Calculated properties

gas-phase reaction SbMe2(OMe) → SbMe2 + OMe
functional: CCSD(T)//PBE0-D3(BJ)
remark: not checked against measurements
bond dissociation enthalpy at 298 K: 293.4 kJ/mol

gas-phase reaction MgCp(CF3) → MgCp + CF3
functional: ωB97M(2)//PBE0-D3(BJ)
remark: not checked against measurements
bond dissociation enthalpy at 298 K: 282.7 kJ/mol

gas-phase reaction SiF3(OtBu) → SiF3 + OtBu
functional: ωB97M-V//PBE0-D3(BJ)
remark: not checked against measurements
bond dissociation enthalpy at 298 K: 536.8 kJ/mol
Gibbs energy of reaction at 298 K and 1 bar: 483 kJ/mol
Gibbs energy of reaction at 500 K and 1 bar: 444 kJ/mol
Gibbs energy of reaction at 700 K and 1 bar: 405 kJ/mol

the gas-phase reaction BMe2(NHEt) → BMe2 + NHEt
functional: CCSD(T)//PBE0-D3(BJ)
remark: not checked against measurements
bond dissociation enthalpy at 298 K: 546.1 kJ/mol

gas-phase reaction Rh(allyl)(CO)2 → Rh(CO)2 + allyl
functional: r2SCAN-D4//PBE0-D3(BJ)
remark: not checked against measurements
bond dissociation enthalpy at 298 K: 308.8 kJ/mol

the gas-phase reaction AsH2(OMe) → AsH2 + OMe
functional: CCSD(T)//PBE0-D3(BJ)
remark: not checked against measurements
bond dissociation enthalpy at 298 K: 278.6 kJ/mol

gas-phase reaction Ge(SiMe3)Cl3 → GeCl3 + SiMe3
functional: r2SCAN-D4//PBE0-D3(BJ)
bond dissociation enthalpy at 298 K: 306.2 kJ/mol

gas-phase reaction MoCl(OiPr)4 → Mo(OiPr)4 + Cl
functional: ωB97M(2)//PBE0-D3(BJ)
remark: a ground state's spin is unsure
bond dissociation enthalpy at 298 K: 345.0 kJ/mol

the gas-phase reaction BiI3 → BiI2 + I
functional: PBE0-D3(BJ)
remark: not checked against measurements
bond dissociation enthalpy at 298 K: 187.4 kJ/mol
reaction entropy at 298 K and 1 bar: 138 J/(mol K)

the gas-phase reaction SnMe3(NEt2) → SnMe2(NEt2) + Me
functional: r2SCAN-D4//PBE0-D3(BJ)
bond dissociation enthalpy at 298 K: 244.9 kJ/mol

gas-phase reaction Sn(NMe2)3 → Sn(NMe2)2 + NMe2
functional: r2SCAN-D4//PBE0-D3(BJ)
remark: not checked against measurements
bond dissociation enthalpy at 298 K: 87.0 kJ/mol

the gas-phase reaction Ge(SiH3)Cl3 → GeCl3 + SiH3
functional: CCSD(T)//PBE0-D3(BJ)
bond dissociation enthalpy at 298 K: 301.1 kJ/mol

the gas-phase reaction BCl2(OH) → BCl2 + OH
functional: r2SCAN-D4//PBE0-D3(BJ)
remark: not checked against measurements
bond dissociation enthalpy at 298 K: 589.4 kJ/mol

the gas-phase reaction Si(SiH3)Cl3 → SiCl3 + SiH3
functional: r2SCAN-D4//PBE0-D3(BJ)
bond dissociation enthalpy at 298 K: 296.7 kJ/mol

gas-phase reaction GaF3(OH2) → GaF3 + H2O
functional: PBE0-D3(BJ)
remark: this method missed its lab check
bond dissociation enthalpy at 298 K: 99.0 kJ/mol
reaction entropy at 298 K and 1 bar: 124 J/(mol K)

gas-phase reaction SnCl3(NMe2) → SnCl3 + NMe2
functional: ωB97M(2)//PBE0-D3(BJ)
remark: not checked against measurements
bond dissociation enthalpy at 298 K: 256.8 kJ/mol